First-principles data

formula  space group  case  method  result  expt.
Mg5ZnIn2  C2/m  neutral In vacancy, 32-atom cell  SCAN+rVV10  DOS within ~0.4 eV of EF 0.382 states/eV per atom  -
RhSi2  Cmce  neutral Rh vacancy, 48-atom cell  HISS  DOS within ~0.4 eV of EF 0.227 states/eV per atom  -
InAu2  Cmc2_1, #36  -  DFT-LDA  DOS within ~0.4 eV of EF 0.303 states/eV per atom  -
Sn3AgRh4La2  C222, #21  Sb-for-Sn substitution (8-fold site), 1 out of 9  r2SCAN+SOC  DOS within ~0.4 eV of EF 0.569 states/eV per atom  -
iron metagermanate clinopyroxene  C2/c, #15  -  r2SCAN+rVV10  DOS within ~0.4 eV of EF 0.148 states/eV per atom; near-EF spin polarization -94.11 %; maximum spin magnetic moment on a single atom 3.599 Bohr magnetons  -
NiCeB4  I4/mmm, #139  Ba-for-Ce substitution (21-fold site), 1 out of 4  TM  DOS within ~0.4 eV of EF 0.864 states/eV per atom  -
Zr2Ru3In  P4/mmm  -  HSE  DOS within ~0.4 eV of EF 0.295 states/eV per atom  -
Hf3SSe3Te2  P3m1, #156  neutral Te vacancy defect (site 1 of 2), cell size N_atoms = 36  rev-vdW-DF2  DOS within ~0.4 eV of EF 0.296 states/eV per atom  -
PdCeSb  P6_3/mmc, #194  -  HSE  DOS within ~0.4 eV of EF 0.284 states/eV per atom; near-EF spin polarization 24.50 %; maximum spin magnetic moment on a single atom 1.002 Bohr magnetons  PdCeSb (phase not stated): ordered moment 0.9 μB (for Ce, low temperature)
LaAuGe  P63/mmc  -  GGA-PBEsol  DOS within ~0.4 eV of EF 0.542 states/eV per atom  -
CoCuIn2  P6/mmm  Sn substituting for In (next to 3 Co, 3 Cu and 3 In), 1 in 18  GGA-PBEsol  DOS within ~0.4 eV of EF 0.702 states/eV per atom; near-EF spin polarization -50.91 %; net μ_spin per cell 8.339 Bohr magnetons; maximum spin magnetic moment on a single atom 1.015 Bohr magnetons  -
SnNi2Sb  Pbcm, #57  -  GGA-PBEsol  DOS within ~0.4 eV of EF 0.491 states/eV per atom; VRH shear modulus G 60.50 GPa; VRH-averaged elastic modulus E 157.4 GPa; VRH Poisson's ratio 0.301; isotropic aggregate VP 4.893 km s⁻¹; aggregate shear-wave velocity VS 2.610 km s⁻¹  -
Zr5C2N3  I4/mmm  neutral N vacancy (site 2 of 2), 50-atom cell  r2SCAN+rVV10  DOS within ~0.4 eV of EF 0.273 states/eV per atom  -
Sn3Zn4AuSr2  C222, #21  -  vdW-DF3-opt2  DOS within ~0.4 eV of EF 0.335 states/eV per atom  -
Pd4Mg3Sb  R-3m, #166  -  r²SCAN  DOS within ~0.4 eV of EF 0.287 states/eV per atom  -
Zn2Au2LaBa  P-3m1, #164  -  LAK  DOS within ~0.4 eV of EF 0.700 states/eV per atom  -